Task: estimate the r2SCAN result for Sc$_3$Mg$_3$PtAu$_2$ [P$\bar{6}$2m].
Answer: daylight through a 10 nm film 34 %, width of hyperbolic range 0.00 eV and mean interband ε2 from 800 to 2500 nm 38

Q: What does r2SCAN+rVV10 give for SrLaY2Se4 [P2/m]?
A: The daylight through a 10 nm film is 80 %, the width of hyperbolic range is 0.00 eV and the mean interband ε2 from 800 to 2500 nm is 7.5.